{"formula": "amorphous InGaZnO4 (cooled at 270 K/ps)", "case": "O atom (neighbours Ga at 1.78 Å (which has 3 O), Ga at 1.90 Å (4 O), In at 2.26 Å (5 O); 2.83 Å from the defect) at an O vacancy (charge +2; the missing O was bonded to 1 In, 1 Ga and 2 Zn; nearest metals In at 2.2 Å, Ga at 2.4 Å, Zn at 2.4 Å, Zn at 2.5 Å and In at 3.6 Å)", "xc": "r2SCAN ΔSCF", "remark": "not checked against measurements; a learned potential made the glass; without the cell's charged background, about 0.2 eV higher per unit of positive charge", "O 1s chemical shift in binding energy, referenced to the average of all O sites in the defect-free film [eV]": 1.27}
{"formula": "In-Ga-Zn oxide (amorphous, 2:2:1 metal atomic ratio)", "case": "O atom (neighbours Ga at 1.81 Å (which has 4 O), Zn at 1.91 Å (4 O), In at 2.11 Å (6 O)), quenched structure 3, no defects", "xc": "LAK ΔSCF on r2SCAN geometries", "remark": "not checked against measurements; a learned potential made the glass", "O 1s chemical shift in binding energy, referenced to the average of all O sites in the defect-free film [eV]": -0.10}
{"formula": "amorphous In-Ga-Zn oxide (In:Ga:Zn = 2:1:1)", "case": "O atom (of those within 4 Å) whose 1s level changes most at interstitial H (charge -1)", "xc": "HSE06 ΔSCF on r2SCAN geometries", "remark": "not checked against measurements; a learned potential made the glass; without the cell's charged background, about 0.2 eV higher per unit of positive charge; some sites include a lasting rearrangement of the glass; most sites probably have a lower form", "O 1s core-level shift (CLS) averaged over 27 sites and referenced to the mean O binding energy in the defect-free film [eV]": -0.38, "minimum ΔEB(O 1s) over 27 sites, referenced to the mean for O in the defect-free film [eV]": -0.97, "O 1s chemical shift with respect to the average O 1s binding energy in the defect-free film, highest of 27 sites [eV]": 0.54, "mean O 1s core-level binding-energy shift over the 3 sites bonded to 2 In, 1 Ga and 1 Zn (relative to the O mean in the defect-free film) [eV]": 0.08, "ΔEB(O 1s) averaged over the 5 sites with a first coordination shell of 2 In and 1 Zn, measured from the mean O value in the film without defects [eV]": -0.70, "ΔEB(O 1s) averaged over the 3 sites with a first coordination shell of 2 In and 2 Zn, measured from the mean O value in the film without defects [eV]": -0.73}
{"formula": "hydroxyl-covered anatase TiO2(001) with a terminal OH density of 4.7 × 10¹⁴ cm⁻²", "case": "O atom (in C6H15O3Ti; bonded to C and Ti, and to Ti of the surface) of the adsorbed product of the step O-Ti(OiPr)3* + H2O → O-Ti(OH)(OiPr)2* + iPrOH (earlier: Ti(OiPr)4 binds at O-H and loses OiPr as iPrOH), areal coverage of 0.78 per square nanometer", "xc": "PBEsol ΔSCF on r2SCAN+rVV10 geometries", "remark": "not checked against measurements; the real surface's full reconstruction is left out; the product may have lower forms", "core-level O 1s binding-energy shift (relative to O bonded to C and Ti in gaseous Ti(OiPr)4) [eV]": 0.15}
{"formula": "amorphous Al2O3 on β-Ga2O3(-201)", "case": "O atom (bonded to 3 Al at 1.77 to 1.93 Å; 3.1 Å from the defect's centre; 3.2 Å into the amorphous Al2O3 from the interface) at an O vacancy with added F (charge +1; 0.9 Å into the amorphous Al2O3 from the interface) in a stack", "xc": "HSE06 ΔSCF", "remark": "atoms' shifts narrowly missed their lab check; one small model of the interface; the glass has partly ordered", "O 1s chemical shift relative to the same atom in the absence of the defect [eV]": 0.67}
{"formula": "bixbyite In2O3", "case": "Mo(In) defect, charge +3, on the In site with 6 O at 2.13 to 2.23 Å, atom: O with 1 Mo at 1.86 Å and 3 In at 2.36 to 2.44 Å, 1.9 Å from the defect", "xc": "PBEsol ΔSCF on r2SCAN geometries", "remark": "such values missed their lab check", "O 1s core-level shift relative to the perfect crystal [eV]": 1.79}
{"formula": "monoclinic Ga2O3", "case": "As(Ga) defect, charge +2, on the Ga site with 4 O at 1.84 to 1.87 Å, atom: O with 1 As at 1.71 Å and 2 Ga at 1.93 to 2.13 Å, 1.7 Å from the defect", "xc": "HSE06 ΔSCF on r2SCAN geometries", "remark": "such values missed their lab check", "O 1s BE shift referenced to the same crystallographic site in the pristine host [eV]": 2.22, "O 1s XPS chemical shift vs. the mean of all oxygen sites in the defect-free crystal [eV]": 2.35}
{"formula": "In-Ga-Zn oxide (amorphous, 2:1:2 metal atomic ratio)", "case": "O atom (of a hydroxyl; neighbours In at 2.16 Å (which has 6 O), In at 2.31 Å (6 O); H at 0.969 Å; 0.97 Å from the defect) at interstitial H (charge +1; as a hydroxyl; nearest metals In at 2.6 Å, In at 2.7 Å, Zn at 2.7 Å, Zn at 2.8 Å and Zn at 3.0 Å)", "xc": "HSE06 ΔSCF on r2SCAN geometries", "remark": "a learned potential made the glass; without the cell's charged background, about 0.2 eV higher per unit of positive charge", "O 1s chemical shift in binding energy, referenced to the average of all O sites in the defect-free film [eV]": 1.32}
{"formula": "α-cristobalite SiO2(101) with 2.4 OSiMe3 and 2.4 OH per nm²", "case": "O atom (in CO2; bonded to C) of reacted CO2 (turned into C2H3O2 (with CH3 from the slab, on Si)), coverage 0.61 per nm²", "xc": "PBEsol ΔSCF on r2SCAN+rVV10 geometries", "remark": "not checked against measurements; one of several forms of this termination; other products may be lower", "O 1s BE shift (reference: O attached to C in CO2 vapor) [eV]": -4.32}
{"formula": "hafnon (HfSiO4)", "case": "V(Hf)-V(O) pair, charge -2, atom: O with 2 Si at 1.65 to 1.76 Å and 1 Hf at 2.31 Å, 4.2 Å from the defect", "xc": "PBEsol ΔSCF on r2SCAN geometries", "remark": "such values missed their lab check", "O 1s core-level shift relative to the perfect crystal [eV]": 0.86}
{"formula": "CoSi2(111) without adsorbates, its outer trilayer consisting of one Co plane between two Si planes", "case": "O atom (in C4CoO4; bonded to C, and to Si of the surface) of reacted Co2(CO)8 (split into 2 × C4CoO4 (on Co and Si)), areal coverage of 0.91 per square nanometer", "xc": "r2SCAN ΔSCF on r2SCAN+rVV10 geometries", "remark": "not checked against measurements; other products may be lower", "core-level shift (CLS) of O 1s, after addition of the surface's pre-adsorption work function, with respect to the mean over the distinct O atoms bound to C in the free Co2(CO)8 molecule [eV]": -2.31, "initial-state part of the O 1s shift (relative to O bonded to C in gaseous Co2(CO)8, the mean over its unlike such atoms, after adding the adsorbate-free surface's work function) [eV]": 0.17, "final-state (screening) part of the O 1s shift (relative to O bonded to C in gaseous Co2(CO)8, the mean over its unlike such atoms, after adding the adsorbate-free surface's work function) [eV]": -2.48}
{"formula": "amorphous indium-zinc oxide (1:5 In:Zn)", "case": "hydroxyl's O at interstitial H (charge -1; with two electrons trapped on metals)", "xc": "HSE06 ΔSCF on r2SCAN geometries", "remark": "a learned potential made the glass; without the cell's charged background, about 0.2 eV higher per unit of positive charge; most sites may ionize in a larger cell; some sites include a lasting rearrangement of the glass; most sites are probably less stable than at charge +1", "O 1s core-level shift (CLS) averaged over 8 sites and referenced to the mean O binding energy in the defect-free film [eV]": 0.99, "minimum ΔEB(O 1s) over 8 sites, referenced to the mean for O in the defect-free film [eV]": 0.09, "O 1s chemical shift with respect to the average O 1s binding energy in the defect-free film, highest of 8 sites [eV]": 1.49, "ΔEB(O 1s) averaged over the 3 sites with a first coordination shell of 1 In and 2 Zn, measured from the mean O value in the film without defects [eV]": 1.18, "mean O 1s core-level binding-energy shift over the 3 sites bonded to 3 Zn (relative to the O mean in the defect-free film) [eV]": 0.99}
{"formula": "SiO2/Si(001) stack (structure 2)", "case": "O atom (bonded to 2 Si at 1.61 to 1.63 Å with an angle of 140°; 1.9 Å from the defect's centre; 0.3 Å into the amorphous SiO2 from the interface) at an O vacancy with added H (charge +1; 1.3 Å into the Si from the interface) in a stack", "xc": "HSE06 ΔSCF", "remark": "atoms' shifts narrowly missed their lab check; one small model of the interface", "O 1s chemical shift relative to the same atom in the absence of the defect [eV]": 0.74}
{"formula": "α-Al2O3", "sg": "R-3c", "case": "interstitial Rh, charge +3, atom: O with 3 Al at 1.86 to 2.08 Å and 1 Rh at 1.95 Å, 1.9 Å from the defect", "xc": "HSE06 ΔSCF on r2SCAN geometries", "remark": "such values missed their lab check", "O 1s core-level shift relative to the perfect crystal [eV]": 1.41}
{"formula": "In-Ga-Zn oxide (amorphous, 5:1:6 metal atomic ratio)", "case": "O atom (neighbours Zn at 1.91 Å (which has 4 O), Zn at 1.98 Å (4 O), In at 2.10 Å (4 O); 1.74 Å from the defect) at an O vacancy (charge +2; the missing O was bonded to 2 In and 2 Zn; nearest metals In at 2.2 Å, Zn at 2.2 Å, Zn at 2.2 Å, In at 2.3 Å and Zn at 3.6 Å)", "xc": "LAK ΔSCF on r2SCAN geometries", "remark": "not checked against measurements; a learned potential made the glass; includes a lasting rearrangement of the glass; without the cell's charged background, about 0.2 eV higher per unit of positive charge", "O 1s chemical shift in binding energy, referenced to the average of all O sites in the defect-free film [eV]": 0.12}
{"formula": "Si(100)-(2×1), with one NH2 and one H on each dimer, and every NH2 on the same side of the row", "case": "O atom (in Cl2MoO; bonded to Mo) of reacted MoO2Cl2 (split into Cl2MoO (on N) and O (on Si)), coverage 0.85 per nm²", "xc": "PBEsol ΔSCF on r2SCAN+rVV10 geometries", "remark": "not checked against measurements; other products may be lower", "O 1s BE shift (reference: O attached to Mo in MoO2Cl2 vapor) [eV]": -3.34}
{"formula": "In-Ga-Zn oxide (amorphous, 1:3:2 metal atomic ratio)", "case": "O atom (neighbours Ga at 1.89 Å (which has 4 O), Ga at 2.08 Å (5 O), Zn at 2.09 Å (4 O), Zn at 2.12 Å (5 O)), quenched structure 3, no defects", "xc": "HSE06 ΔSCF on r2SCAN geometries", "remark": "not checked against measurements; a learned potential made the glass", "O 1s chemical shift in binding energy, referenced to the average of all O sites in the defect-free film [eV]": 0.15}
{"formula": "o-Hf0.5Zr0.5O2(100) on a-Al2O3", "case": "O atom (bonded to 3 Al at 1.75 to 1.97 Å; 2.4 Å from the defect's centre; 2.4 Å into the amorphous Al2O3 from the interface) at interstitial H (charge -1; 2.3 Å into the amorphous Al2O3 from the interface) in a stack", "xc": "HSE06 ΔSCF", "remark": "atoms' shifts narrowly missed their lab check; one small model of the interface; the alloy is an ordered stand-in; includes a wider rearrangement of the stack; atoms move off their sites; includes this model's interface dipole", "core-level O 1s binding-energy shift (relative to the mean line inside the orthorhombic Hf0.5Zr0.5O2 without the defect) [eV]": -0.60}
{"formula": "cuprite Cu2O", "case": "Na(Cu) defect, charge 0, atom: O with 3 Cu at 1.81 Å and 1 Na at 2.10 Å, 2.1 Å from the defect", "xc": "r2SCAN ΔSCF", "remark": "such values missed their lab check", "O 1s core-level shift relative to the perfect crystal [eV]": -0.82, "initial-state O 1s binding-energy shift with respect to the pristine crystal [eV]": -0.90, "final-state contribution to the O 1s core-level shift relative to the perfect crystal [eV]": 0.08}
{"formula": "rutile GeO2", "sg": "P42/mnm", "case": "vacancy of O next to a vacancy of O, charge +2, atom: O with 3 Ge at 1.76 to 1.87 Å, 3.9 Å from the defect", "xc": "r2SCAN ΔSCF", "remark": "such values missed their lab check", "O 1s core-level shift relative to the perfect crystal [eV]": 1.15, "initial-state O 1s binding-energy shift with respect to the pristine crystal [eV]": 0.95, "final-state contribution to the O 1s core-level shift relative to the perfect crystal [eV]": 0.20}
{"formula": "In-Ga-Zn oxide (amorphous, 3:1:2 metal atomic ratio)", "case": "O atom (neighbours Ga at 1.89 Å (which has 4 O), Zn at 2.00 Å (3 O), In at 2.20 Å (6 O), In at 2.41 Å (6 O); 2.61 Å from the defect) at an O vacancy holding one H (charge +1; as H on metal; the missing O was bonded to 3 In and 1 Zn; nearest metals Zn at 1.7 Å, In at 2.2 Å, In at 2.5 Å, In at 2.6 Å and In at 3.4 Å)", "xc": "r2SCAN ΔSCF", "remark": "not checked against measurements; a learned potential made the glass; includes a lasting rearrangement of the glass; without the cell's charged background, about 0.2 eV higher per unit of positive charge", "O 1s chemical shift in binding energy, referenced to the average of all O sites in the defect-free film [eV]": 0.37}
{"formula": "In-Ga-Zn oxide (amorphous, 5:1:3 metal atomic ratio)", "case": "O atom (neighbours In at 2.13 Å (which has 6 O), In at 2.25 Å (5 O), In at 2.28 Å (6 O), In at 2.30 Å (6 O)), quenched structure 2, no defects", "xc": "LAK ΔSCF on r2SCAN geometries", "remark": "not checked against measurements; a learned potential made the glass", "O 1s chemical shift in binding energy, referenced to the average of all O sites in the defect-free film [eV]": -0.59}
{"formula": "monoclinic ZrO2", "sg": "P21/c", "case": "C on O's site next to interstitial H, charge -1, on the O site with 4 Zr at 2.15 to 2.27 Å, atom: O with 4 Zr at 2.11 to 2.34 Å, 2.7 Å from the defect", "xc": "HSE06 ΔSCF on r2SCAN geometries", "remark": "such values missed their lab check", "O 1s BE shift referenced to the same crystallographic site in the pristine host [eV]": -0.35, "O 1s XPS chemical shift vs. the mean of all oxygen sites in the defect-free crystal [eV]": -0.10}
{"formula": "HfO2/SiO2 (IL)/Si(001)", "case": "O atom (bonded to 2 Si at 1.62 to 1.69 Å with an angle of 140°; 3.4 Å from the defect's centre; 1.0 Å into the amorphous SiO2 from the Si/SiO2 interface at the channel's upper face) at a Si dangling bond (backed by three Si) (charge -1; 0.2 Å into the Si from the Si/SiO2 interface at the channel's upper face) in a stack", "xc": "HSE06 ΔSCF", "remark": "atoms' shifts narrowly missed their lab check; one small model of the interface", "O 1s chemical shift relative to the same atom in the absence of the defect [eV]": -0.55}
{"formula": "4H-SiC slab with SiO2-covered polar surfaces", "case": "O atom (bonded to 2 Si at 1.62 Å with an angle of 166°; 2.3 Å from the defect's centre; 1.8 Å into the amorphous SiO2 from the interface at the C face (000-1) of 4H-SiC) at interstitial H (charge 0; spin moment 1 μB; 0.3 Å into the amorphous SiO2 from the interface at the C face (000-1) of 4H-SiC) in a stack", "xc": "r2SCAN ΔSCF on HSE06 geometries", "remark": "atoms' shifts narrowly missed their lab check; one small model of the interface; the mean of any spin-split line", "O 1s chemical shift relative to the same atom in the absence of the defect [eV]": 0.02}
{"formula": "amorphous HfO2 film with TiN(001) top and bottom electrodes and 5.2 × 10¹⁴ cm⁻² of extra oxygen", "case": "O atom (bonded to 3 Hf at 2.08 to 2.21 Å; 2.0 Å from the defect's centre; 5.0 Å into the amorphous HfO2 from the electrode's outer plane) at an O vacancy (4.2 Å into the amorphous HfO2 from the electrode's outer plane) in a stack", "xc": "LAK ΔSCF on r2SCAN geometries", "remark": "atoms' shifts narrowly missed their lab check; one small model of the interface; the stack has a lower, rebuilt form; includes a wider rearrangement of the stack; the shift's zero is unsure by a few tenths of an eV", "O 1s core-level shift relative to the mean binding energy 3 to 5.5 Å from the metal in defect-free amorphous HfO2 [eV]": 0.16}
{"formula": "a-Al2O3/a-SiO2 stack", "case": "O atom (bonded to 4 Al at 1.75 to 2.28 Å; 2.1 Å from the defect's centre; 5.5 Å into the amorphous Al2O3 from the interface) at an O vacancy (charge +2; 4.4 Å into the amorphous Al2O3 from the interface) in a stack", "xc": "HSE06 ΔSCF", "remark": "atoms' shifts narrowly missed their lab check; one small model of the interface; includes a wider rearrangement of the stack; not converged with the cell's size", "O 1s chemical shift from the average binding energy in the bulk-like region of the amorphous Al2O3 in the absence of the defect [eV]": 0.90}
{"formula": "orthorhombic Hf0.5Zr0.5O2(100) on amorphous SiO2", "case": "O atom (bonded to 1 Si at 1.61 Å and 1 Hf at 2.10 Å with an angle of 128°; 4.9 Å from the defect's centre; 0.7 Å into the amorphous SiO2 from the interface) at an O vacancy (charge 0; 0.4 Å into the orthorhombic Hf0.5Zr0.5O2 from the interface) in a stack", "xc": "r2SCAN ΔSCF on HSE06 geometries", "remark": "atoms' shifts narrowly missed their lab check; one small model of the interface; the alloy is an ordered stand-in", "O 1s chemical shift relative to the same atom in the absence of the defect [eV]": 0.04}
{"formula": "In-Ga-Zn oxide (amorphous, 10:1:1 metal atomic ratio)", "case": "O atom (neighbours Zn at 1.94 Å (which has 4 O), In at 2.15 Å (4 O), In at 2.21 Å (5 O), In at 2.30 Å (5 O); 2.46 Å from the defect) at an O vacancy holding two H (charge 0; as two H on metals; the missing O was bonded to 3 In; nearest metals In at 1.7 Å, In at 2.3 Å, In at 2.3 Å, In at 3.1 Å and In at 3.6 Å)", "xc": "r2SCAN ΔSCF", "remark": "not checked against measurements; a learned potential made the glass", "O 1s chemical shift in binding energy, referenced to the average of all O sites in the defect-free film [eV]": 0.37}
{"formula": "TiN(111), with a full layer of O in the places of the next N, and H on one O in three", "case": "O atom (in CH3O3S, which has no bond to the surface; bonded to S; accepting an H bond from O; one of 3 alike) of reacted MeSO3H (split into CH3O3S (with no bond to the surface) and H (on O)), coverage 1.08 per nm²", "xc": "RPBE ΔSCF on r2SCAN+rVV10 geometries", "remark": "not checked against measurements; an idealized termination; other products may be lower; the hole is probably overscreened in this small cell", "core-level O 1s binding-energy shift (relative to O bonded to S in gaseous MeSO3H, after adding the adsorbate-free surface's work function) [eV]": -3.03}
{"formula": "amorphous gallium-zinc oxide (5:1 Ga:Zn)", "case": "O atom (neighbours Ga at 1.85 Å (which has 4 O), Ga at 1.88 Å (3 O), Zn at 2.18 Å (5 O); 2.71 Å from the defect) at an O vacancy (charge 0; the missing O was bonded to 3 Ga; nearest metals Ga at 1.5 Å, Ga at 1.9 Å, Ga at 2.5 Å, Ga at 3.1 Å and Ga at 3.5 Å)", "xc": "HSE06 ΔSCF on r2SCAN geometries", "remark": "not checked against measurements; a learned potential made the glass", "O 1s chemical shift in binding energy, referenced to the average of all O sites in the defect-free film [eV]": -0.41}
{"formula": "MgO", "sg": "Fm-3m", "case": "Cl(O) defect, charge +1, atom: O with 6 Mg at 1.94 to 2.13 Å, 4.3 Å from the defect", "xc": "PBEsol ΔSCF on r2SCAN geometries", "remark": "such values missed their lab check", "O 1s core-level shift relative to the perfect crystal [eV]": 0.52}